Simulation summary

- orthorhombic PdCo$_{3}$Si$_{8}$ [#65], neutral silicon vacancy defect (VSi) (next to 4 Co and 6 Si), 24 atoms per supercell, pure elements as reference: MACE-MPA-0 (machine-learned potential) formation energy E$_{f}$ 1.67 eV
- Sn2S3Te [Ima2], neutral O interstitial, 24-atom cell, from the pure elements: DFT-r2SCAN formation energy E$_{f}$ -1.22 eV
- rhombohedral Sc$_{2}$Y$_{2}$AlN$_{5}$ [#160], neutral scandium vacancy defect (VSc) (site 1 of 2), 30 atoms per supercell, pure elements as reference: MACE-MPA-0+D3(BJ) (machine-learned potential) formation energy E$_{f}$ 9.28 eV
- hexagonal W$_{5}$Ge$_{3}$ [#193], neutral tungsten-on-germanium antisite (WGe), Ge-rich environment, 32 atoms per supercell: DFT-r2SCAN formation energy E$_{f}$ -0.37 eV
- tetragonal lithium hexafluoromanganate(IV) [#136], neutral fluorine vacancy defect (VF) (site 2 of 2), 36 atoms per supercell, pure elements as reference: DFT-PBEsol formation energy E$_{f}$ 3.04 eV
- hexagonal TaNb$_{3}$C$_{4}$ [#187], neutral niobium vacancy defect (VNb) (site 1 of 2), 32 atoms per supercell, pure elements as reference: DFT-PBE (remark: doubtful: it includes the strain energy of another functional's geometry) formation energy E$_{f}$ 4.47 eV
- CdZnSSe [P3m1], neutral Zn vacancy, under -1.5% of biaxial strain in the (0001) plane (on the ordered crystal's own axes), 36-atom cell, from the pure elements: DFT (LDA) formation energy E$_{f}$ 2.67 eV
- t-tellurium, neutral interstitial copper ($\mathrm{Cu_{i}}$), 27 atoms per supercell, pure elements as reference: r²SCAN+D3(BJ) (remark: doubtful: it includes the strain energy of another functional's geometry) formation energy E$_{f}$ 1.06 eV
- monoclinic magnesium antimonide [#12], neutral antimony vacancy defect (VSb), -2% biaxial (10$\bar{1}$0) strain, 30-atom supercell, Mg-rich conditions: PET-OMat-S (machine-learned potential) formation energy E$_{f}$ 1.11 eV
- hexagonal WSeTe [#186], neutral native tellurium interstitial ($\mathrm{Te_{i}}$), 24 atoms per supercell, pure elements as reference: LAK (remark: doubtful: it includes the strain energy of another functional's geometry) formation energy E$_{f}$ 5.64 eV
- tetragonal dicobalt phosphide [#139], neutral phosphorus vacancy defect (VP), +1.5% biaxial (001) strain, 24-atom supercell, Co-rich conditions: DFT (LDA) formation energy E$_{f}$ 4.60 eV
- B82-Zr2Al [P63/mmc], neutral Al vacancy, 36-atom cell, Zr-rich: DFT-PBE (remark: doubtful: it includes the strain energy of another functional's geometry) formation energy E$_{f}$ 1.76 eV
- α-diplatinum silicide, neutral platinum vacancy defect (VPt), Si-rich environment, 24 atoms per supercell: PET-OMat-S (machine-learned potential) formation energy E$_{f}$ 0.59 eV
- hexagonal LaRh$_{3}$B$_{2}$ [#191], neutral lanthanum-on-rhodium antisite (LaRh), 36 atoms per supercell, pure elements as reference: DFT-PBE formation energy E$_{f}$ 3.32 eV
- barium-I, neutral lattice vacancy (VBa), 32 atoms per supercell, pure elements as reference: DFT-PBEsol formation energy E$_{f}$ 1.16 eV
- monoclinic Pb$_{5}$S$_{4}$Se [#12], neutral native sulfur interstitial ($\mathrm{S_{i}}$), 30 atoms per supercell, pure elements as reference: optB86b-vdW (remark: doubtful: it includes the strain energy of another functional's geometry) formation energy E$_{f}$ 1.47 eV